Calculated properties

When B on Si's site next to interstitial H in diamond cubic Si (space group Fd-3m) (charge 0, C3v symmetry, local vibrational mode: the 2nd highest of 3, 2-fold degenerate) is calculated with r2SCAN, the harmonic wavenumber is 652 1/cm, the harmonic mode frequency ω (64-site supercell, Brillouin zone sampled at one point) is 661 1/cm and the harmonic vibrational frequency with the defect's ¹¹B replaced by ¹⁰B is 677 1/cm.
When the band of the O-H stretch of OH bonded to Hf (the highest in wavenumber of 3 such; one mode per cell) at the reacting site before the step Hf-O-H* + SiCl4 → Hf-O-SiCl3* + HCl (earlier: HfCl4 binds at O-H and loses Cl as HCl, then H2O replaces the grafted group's Cl with OH, releasing HCl (three times)) on alpha-cristobalite SiO$_{2}$ (101) surface carrying 4.9 × 10¹⁴ single silanols/cm² (simulation cell of 1.6 nm²) is calculated with r2SCAN+rVV10 (remark: such values missed their lab check in r2SCAN+rVV10), the harmonic wavenumber is 3928 1/cm, the anharmonic frequency (Morse estimate) is 3743 1/cm and the harmonic frequency with H replaced by D is 2864 1/cm.
We ran rev-vdW-DF2 on the band of the N-C stretch of CH3 bonded to N (mixed with the C-C stretch of CH3 bonded to C; the 2nd highest in wavenumber of 3 such; one mode per cell) at the reacting site after the step N-H* + Hf(NEtMe)4 → N-Hf(NEtMe)3* + HNEtMe on β-Si3N4(0001) with 6.0 NH2 and 6.0 NH per nm² (1.5 nm² cell) (remark: such values missed their lab check in r2SCAN+rVV10; the product may have lower forms) and found that its harmonic wavenumber is 1021 1/cm.
We ran rev-vdW-DF2 on the band of the bend of GeH bonded to three Ge (4 modes per cell) at the reacting site after the step GeH4(g) → GeH3* + H* (at two bonded surface atoms (bare Ge and bare Ge)) on otherwise H-terminated Ge(110) (simulation cell of 1.4 nm²) (remark: the product may have lower forms) and found that its mean harmonic wavenumber weighted by IR intensity is 542 1/cm.
We ran r2SCAN on Mg on Zr's site next to interstitial H in monoclinic ZrO2 (space group P21/c) (charge -1, C1 symmetry, local vibrational mode: the highest of 2, mainly a stretch of O-H) (remark: rough, as the stretch pulls hard on its neighbours) and found that its harmonic wavenumber is 3249 1/cm, its harmonic vibrational frequency of the deuterated defect (H → D) is 2368 1/cm and its harmonic vibrational frequency with ¹⁸O substituted for ¹⁶O at an O site 0.99 Å from the defect H atom is 3238 1/cm.